Calculated properties

formula, symmetry, system, functional, remark, result
"Cl-substituted rutile GeO2 (P42/mnm) ([Cl] = 1.5×10²¹ cm⁻³, 2.08% of O sites)", -, "neutral dopants on a regular lattice, r2SCAN cell of the dopant-free crystal, SOC off", HSE06 on r2SCAN geometries, not checked against measurements, shift of the valence band edge on doping (aligned at the host's cores) -0.016 eV; spectral weight kept by the valence band edge 96 %; share of the valence band edge on Cl 2.5 %; shift of the conduction band edge on doping (aligned at the host's cores) -0.167 eV; spectral weight kept by the conduction band edge 98 %; share of the conduction band edge on Cl 1.3 %
B substituting for Si at the coincidence interface of tetragonal MoSi2(110) with N-terminated wurtzite AlN(000-1), -, "one solute atom per 0.71 nm², matched at 4:9 surface cells, rotated by 0.1°, AlN strained by -2.8% and -3.1%", PBEsol, "the same calculation in r2SCAN missed its lab check; an idealized interface, with no sites tried inside the AlN; the fracture surfaces are metastable; the conductor would break within itself first; includes a transfer of charge that parted faces wouldn't have", Rice-Wang change in the work of separation per solute atom (negative if embrittling) (solute on the AlN fracture surface) -5.40 eV
reaction Ru(PhEt)* → Ru* + PhEt* on Ru(10-15), -, PhEt: ethylbenzene, harmonic transition-state theory on optB88-vdW//rev-vdW-DF2, "the same calculation in rev-vdW-DF2 missed its lab check on barriers; an adsorbate's ring lies on the surface, and has nearly left its metal; the barrier may be too low, as DFT didn't follow the whole path", log10 of the forward rate constant in s⁻¹ (200 °C) 3.4; log10 of the forward rate constant in s⁻¹ (300 °C) 5.0; log10 of the forward rate constant in s⁻¹ (400 °C) 6.2
"Zr–N bond-breaking step in wet etching of surface-oxidized zirconium nitride by aqueous H2O2 (ZrF3-NH2 cluster, no O–O scission)", -, "3 added explicit waters, c(etchant) = 1 mol/L, via initial addition of the new group to the metal", ωB97M-V/SMD//B3LYP-D4, this method missed its lab check; includes the metal's uptake of water; the metal may hold too few waters, "Gibbs energy of the reactant complex relative to the separated reactants (25 °C) -141.0 kJ/mol; Gibbs energy of the first transition state relative to the separated reactants (Zr-O forms, 25 °C) -123.6 kJ/mol; Gibbs energy of the first intermediate relative to the separated reactants (with the bond whole and a new group other than water on the metal, 25 °C) -127.3 kJ/mol; Gibbs energy of the second transition state relative to the separated reactants (3 H transfers, 25 °C) -107.2 kJ/mol; Gibbs energy of the second intermediate relative to the separated reactants (with the bond whole and a new group other than water on the metal, 25 °C) -157.9 kJ/mol; Gibbs energy of the third transition state relative to the separated reactants (Zr-N breaks, 25 °C) -110.4 kJ/mol"
o-hafnium(IV) oxide, Pca2_1, "La-on-Hf substitution, charge +2, spin 3/2, about C1 symmetry, nucleus: O with 2 Hf at 2.01 to 2.12 Å, 1 O at 2.29 Å and 1 La at 2.48 Å, 2.29 Å from the atom with the most spin", HSE06, "a lower, rearranged state exists; the ground state is unsure; the defect's images may have set the spin's place; the electron may be partly the host's own", isotropic ¹⁷O hyperfine coupling a -15.2 MHz; axial ¹⁷O hyperfine coupling b (A∥ = a + 2b) -19.2 MHz; quadrupole coupling eQVzz/h of ¹⁷O -5.74 MHz; field-gradient asymmetry η 0.55; net spin on the atom (in its Voronoi cell) 0.355 electrons; net s spin on the atom (in its PAW sphere) 0.008 electrons
gas-phase dissociative ionization e⁻ + VO(OEt)3 → VO(OEt)2 + OEt⁺ (rearranged) + 2 e⁻, -, -, ωB97M-V//ωB97X-D3(BJ), not checked against measurements, thermochemical threshold energy at 0 K 9.66 eV
α-cristobalite SiO2(101) with a single-silanol density of 4.9 nm⁻², -, "band of the rock of CH3 bonded to N (mixed with the antisymmetric N-C stretch of CH3 bonded to N; the 4th highest in wavenumber of 4 such; one mode per cell) at the reacting site after the step O-SiMe3* + SiH(NMe2)3 → O-SiH(NMe2)2* + SiMe3(NMe2) (earlier: SiMe3(NMe2) binds at O-H and loses NMe2 as HNMe2), 1.6 nm² supercell", r2SCAN+rVV10, such values missed their lab check in r2SCAN+rVV10; the product may have lower forms, harmonic wavenumber 1073 cm-1; harmonic wavenumber with D in place of H 836 cm-1
tetragonal SrTiO3, I4/mcm, "Hg on Ti's site, net spin 0 μB at charge +2 and 1 μB at charge +1", HSE06, "one charge is never the lowest (negative U); depends on the cell's size; may include a distortion of the host itself; such barriers missed their lab check, and real ones can be far lower", classical capture barrier from the configuration-coordinate curves (electron capture at charge +2) 0.17 eV; Marcus capture barrier (electron capture at charge +2) 0.23 eV; classical capture barrier from the configuration-coordinate curves (hole capture at charge +1) 0.00 eV; Marcus capture barrier (hole capture at charge +1) 0.00 eV
a shorted capacitor of wurtzite Al0.75Y0.25N (0001) between C-ended TaC(111) electrodes, -, "8 cation planes thick, ordered alloy with zigzag chains of the rarer cation, rock-salt TaC strained to fit the film, abrupt single-domain model", PBEsol on r2SCAN+rVV10 geometries, not checked against measurements; the electrode is strained by up to 6.2%, out-of-plane electric field in the film (negative if it opposes the polarization) 4.6 MV/cm
a regular Ge-Ge bond with added 2 F near the interface of nitrided GeO2 on Ge(001), -, 1.1 Å into the Ge from interface 2, HSE06, one site in one model; not checked against measurements, binding energy (positive if bound) relative to 2 separate atoms of interstitial F 7.0 Å into the Ge (Fermi level at the VBM of Ge) 1.73 eV; binding energy (positive if bound) relative to 2 separate atoms of interstitial F 7.0 Å into the Ge (Fermi level at mid-gap of Ge) 1.74 eV; binding energy (positive if bound) relative to 2 separate atoms of interstitial F 7.0 Å into the Ge (Fermi level at the CBM of Ge) 1.07 eV
amorphous oxide with a metal composition of In:Ga:Zn = 2:1:3, -, "Zn atom (bonded to 4 O; 2.49 Å from the defect) at interstitial H (charge -1; as a hydroxyl; nearest metals Zn at 2.5 Å, Zn at 2.6 Å, Zn at 2.6 Å, Ga at 2.7 Å and In at 2.7 Å)", r2SCAN, "such values missed their lab check; a learned potential made the glass; it may ionize in a larger cell; metals trap two of the electrons, and in HSE06 such forms are almost never as stable as charge +1; the sign means little, as η is near 1", quadrupole coupling C_Q of ⁶⁷Zn 15.7 MHz; field-gradient asymmetry η 0.99
wurtzite GaN, P63mc, "Li on Ga's site next to Zn on Ga's site, net spin 1 μB at charge 0 and 2 μB at charge -1, in a metastable form at charge -1", r2SCAN, the spin is unsure, mass-weighted displacement ΔQ between the charge states (0/-1) 3.23 amu^½ Å; largest displacement of an atom between the charge states (0/-1) 0.31 Å
"hydroxylated α-Al2O3(0001), with 15.3 bridging OH per nm²", -, "reaction O-H* + Al(OMe)3 → O-Al(OMe)2* + MeOH (first ligand exchange), 1.37 nm² cell", r2SCAN+rVV10, not checked against measurements, "adsorption energy before reaction (negative if bound) -2.72 eV; reaction energy (from the separated reactants to the separated products) -1.48 eV; reaction energy (from the separated reactants to the separated products, at the best site found) -2.02 eV; reaction energy (from the separated reactants to the adsorbed products, before desorption) -2.66 eV; desorption energy of the gaseous product 1.18 eV"
"bilayer AlSe (GaSe-type, parallel) under interlayer sliding AbbA BccB → AbbA CaaC", -, "stacking notation starts at the bottom, capitals mark anions", LDA, not checked against measurements; the LDA lacks long-range dispersion, interlayer binding energy 8.23 meV/Å²
non-crystalline Ga2O3, -, "Ga atom (bonded to 4 O and 1 H; to 5 O without the defect; 1.89 Å from the defect) at an O vacancy holding one H (charge -1; as H on metal; the missing O was bonded to 3 Ga; nearest metals Ga at 1.9 Å, Ga at 2.0 Å, Ga at 2.2 Å, Ga at 3.0 Å and Ga at 3.2 Å)", LAK on r2SCAN geometries, such values missed their lab check; a learned potential made the glass; metals trap two of the electrons, quadrupole coupling C_Q of ⁷¹Ga -18.8 MHz
vapor-phase conversion of RhCl3 into RhH(PH2)Cl3 via PH3 oxidative addition, -, -, ωB97X-D3(BJ), -, P-H distance (reacting bond in the second reactant) 1.42 Å; P-H Mayer bond order (reacting bond in the second reactant) 0.98; Hirshfeld charge on the P in the second reactant 0.02 e